[PBEsol] (0001) surface of β-Si3N4 bearing 6.0 NH2 and 6.0 NH per square nanometer, band of the bend of CH bonded to two C and Ru (mixed with the C-C stretch of CH bonded to two C and Ru; the highest in wavenumber of 4 such; 2 modes per cell) at the reacting site after the step N-H* + RuCp2 → N-Ru(C5H5)* + CpH, computational cell 1.5 nm² in area (remark: not checked against measurements; the product may have lower forms; rough, from few k-points): IR intensity per cell summed over both in-plane directions = 1.1 km/mol
[HSE06 on r²SCAN geometries] a-Ga-Zn-O (cation ratio Ga:Zn = 1:5), O atom (bonded to 1 Ga and 3 Zn; 2.94 Å from the defect) at interstitial H (charge +1; as a hydroxyl; nearest metals Zn at 2.5 Å, Zn at 2.5 Å, Zn at 2.6 Å, Zn at 2.8 Å and Zn at 2.9 Å) (remark: such values missed their lab check; a learned potential made the glass; includes a lasting rearrangement of the glass): ¹⁷O QCC (C_Q) = -3.21 MHz
[B3LYP-D4/C-PCM] aqueous cleavage of the Si-H bond of Si-H on the dimer of a nine-atom cage cut from Si(100) and capped with H (a cluster model of silicon) by HF with H3O⁺, 3 additional explicit water molecules, 1 M preassociated etchant, direct pathway without adduct formation (remark: this method missed its lab check): Gibbs free energy rise ΔG (25 °C, between the two barrier-defining points of ωB97M-V) = 154.7 kJ mol⁻¹
[HSE06 on r²SCAN geometries] amorphous phase of In-Ga-Zn-O with 5:1:6 cation stoichiometry, O atom (bonded to 1 In, 1 Ga and 2 Zn; 2.88 Å from the defect) at interstitial H (charge -1; as a hydroxyl; nearest metals Zn at 2.3 Å, In at 2.5 Å, Ga at 2.8 Å, In at 3.0 Å and Zn at 3.2 Å) (remark: such values missed their lab check; a learned potential made the glass; it may ionize in a larger cell; metals trap two of the electrons, and in HSE06 such forms are almost never as stable as charge +1; includes a lasting rearrangement of the glass): ¹⁷O QCC (C_Q) = -2.22 MHz
[DD-RSH-CAM] Al3GaP4 (space group P-43m), Pd_Ga, ordered phase of the alloy: emission linewidth at room temperature for electron capture by the 0 charge state = 0.26 eV
[HSE06//r²SCAN+rVV10] (0001) surface of GaN, three quarters of its topmost gallium atoms capped by OH and the remainder by H2O, following adsorption of 1.9 HF per square nanometer, removal of one surface atom as NH3(g), periodic surface cell, 1.05 nm² in area (remark: not checked against measurements; a rebuilt layer, which a real surface needn't reach; an upper bound; the polar slab has an unscreened field; the starting surface has a lower form): ΔE_removal at the most favorable site found, with any ligands drawn from the surface = 1.00 eV
[r2SCAN] a-In-Ga-O (cation ratio In:Ga = 2:1), In atom (bonded to 5 O at 2.04 to 2.21 Å), defect-free, melt-quenched sample 6 (remark: such values missed their lab check, which had only other elements; a learned potential made the glass): quadrupole coupling constant C_Q of ¹¹⁵In = 236 MHz, η_Q = 0.58
[PBEsol] Pca2₁ ZrO2 with 3.12% Al on cation sites and 1.56% H on anion sites, zero external stress, random alloy modelled by one Zr31AlO63H SQS (remark: not checked against measurements): K_VRH = 201 GPa, isotropic aggregate shear modulus, (G_V + G_R)/2 = 100 GPa
[r²SCAN+rVV10] initially bare rutile GeO2(110), after replacing 1.9 O per nm² by S, periodic surface cell, 1.07 nm² in area (remark: from a provisional projection; sensitive to the slab's thickness): ⟨ICOHP⟩ of intact Ge–O back bonds, before modification, surface Ge sites taking up 1 added S = -5.20 eV, mean ICOHP per intact Ge–O back bond in the modified surface, surface Ge carrying 1 added S = -5.10 eV
[r²SCAN+rVV10] hydrogenated amorphous silicon carbide (a-SiC:H, 42 at.% H, Si40C44H60 cell), reaction Si-C + HBr → Si-Br + H-C of one molecule with one Si-C bond, at one 1.88 Å bond picked for a low transition state, with the attacked Si bonded to 3 C and 1 Si, and the leaving C to 2 H and 2 Si at angles of 111°, 111° and 112° to the bond, with the molecule beside it, before it reacts (remark: the glass is a bond-switching model): Bader charge on the attacked Si atom = 2.10 e, leaving C Bader charge = -1.38 e, AIM charge on the bromine atom from the reactant molecule = -0.24 e, partial charge (Bader) on the transferred H = 0.20 e
[r²SCAN+rVV10 + harmonic transition-state theory on rescaled r²SCAN geometries and vibrations] VSi2 (space group P6_222), B_i migration, parallel to [001], where diffusion is fastest, B2H6 and H2 partial pressures of 1 bar each, dilute-solution approximation, ignoring compound formation (remark: not checked against measurements; reaching this path from the most stable site may cost more): log10 P (permeability in atoms/m/s, T = 100 °C) = -21.0, log10 P (permeability in atoms/m/s, T = 400 °C) = 0.7
[r2SCAN] Cl at a Σ = 5 (001) twist boundary in fcc Cu, solute on the Cu site 1.1 Å away from the interface plane, boundary area of 0.64 nm² per solute atom (remark: this method missed its lab check): E_seg relative to a substitutional site in bulk Cu (negative if bound) = -0.90 eV
[PW6B95-D3(BJ)//ωB97X-D3(BJ)] gas-phase protolysis Pt(acac)2 + (CH3)3CNH2 → Pt((CH3)3CNH)(acac) + Hacac, Hacac: acetylacetone (enol), acac: acetylacetonate (remark: the same calculation in ωB97M-V missed its lab check on activation energies; the saddle lies below the separated products): Δ‡H at 298 K (singlet PES, referenced to separated reactants) = 82.9 kJ mol⁻¹
[collision-limit rate theory on PBE0-D3(BJ)//ωB97X-D3(BJ)] gas-phase proton-transfer reaction TiH3Br + H2 → TiH4 + HBr (remark: the same calculation in ωB97M-V missed its lab check on rates; no saddle was found, and the real rate may be far lower): upper bound on log10(k_∞/cm³ molecule⁻¹ s⁻¹) at 100 °C = -37.1, upper bound on log10(k_∞/cm³ molecule⁻¹ s⁻¹) at 200 °C = -31.1, upper bound on log10(k_∞/cm³ molecule⁻¹ s⁻¹) at 300 °C = -27.2, upper bound on log10(k_∞/cm³ molecule⁻¹ s⁻¹) at 400 °C = -24.5
[ωB97X-D3(BJ)] transition state of the gas-phase abstraction WH2Cp2 + O → WHCp2 + OH, via the spin-triplet route: length of the W-H bond being cleaved = 1.72 Å, Mayer bond order (MBO) of the W–H bond being broken = 0.65, length of the forming O–H bond = 1.48 Å, BO_Mayer(O–H) of the forming bond = 0.28
[r2SCAN] interstitial Ru in amorphous AlN, in the +1 charge state, mean over the most stable site of each cell (remark: a learned potential made the glass): atoms-in-molecules (AIM) charge on Ru = -0.02 e